| Crystal | Space group | Method | Result |
|---|---|---|---|
| Au3Sb3Sn | P-1, no. 2 | r2SCAN+rVV10 | Au 5d PDOS at EF (states/eV/Au atom) 0.10; Sn 5s PDOS at EF (states/eV/Sn atom) 0.077; Sn 5p PDOS at EF (states/eV/Sn atom) 0.33; Sb 5s PDOS at EF (states/eV/Sb atom) 0.045; Sb 5p PDOS at EF (states/eV/Sb atom) 0.52 |
| Au2CaS4Sn | I222, no. 23 | r2SCAN+rVV10 | Bader volume averaged over Ca sites 15.1 Å³; Bader volume averaged over Au sites 26.4 Å³; Bader volume averaged over Sn sites 17.5 Å³; Bader volume averaged over S sites 27.3 Å³ |
| BiPd2Te | Pbcm, no. 57 | r2SCAN | free-carrier plasma frequency 4.11 eV; Fermi velocity vF (rms) 5.79 ×10⁵ m/s; ρ0 × λ 18.5 ×10⁻¹⁶ Ω m²; smallest principal plasma frequency 3.81 eV; maximum plasma frequency 4.26 eV; resistivity scaling figure of merit ρλ for the best axis 16.9 ×10⁻¹⁶ Ω m² |
| Pd6ScSn2 | C2/m, no. 12 | r2SCAN | volume-specific absorption cross-section σ_abs/V of a small sphere in H₂O (400–700 nm) 19 μm²/μm³; volume-specific absorption cross-section σ_abs/V of a small sphere in H₂O (700–1350 nm) 5.2 μm²/μm³ |
| Al4CON2 | I-42m | r2SCAN | G 110 GPa; elastic modulus (E) 277 GPa; Poisson's coefficient ν 0.25; density ρ 3.15 g/cm3; bulk modulus of elasticity 187 GPa; elastic anisotropy index Aᵁ 1.4 |
| As2Cs2S6U | C2/m, no. 12 | r2SCAN+rVV10 shifted to the HSE06 gap | calculated absorption edge offset above Eg 0.24 eV; direct absorption onset at α = 10 μm⁻¹ 2.21 eV; direct-transition absorption coefficient α(589 nm) 2.8 per μm; ideal solar cell efficiency η (thickness L = 0.5 μm, direct absorption) 18.9 % |
| MgCoIrSn | F-43m | r2SCAN | total magnetic moment per atom 0.00 μB/atom |
| Sr2CeInS5 | Cmc21 | r2SCAN+rVV10 | total magnetic moment per atom 0.11 μB/atom |